Computed values

PBEsol run on GaAuZr in P63mc finished: calculated band gap = 0.00 eV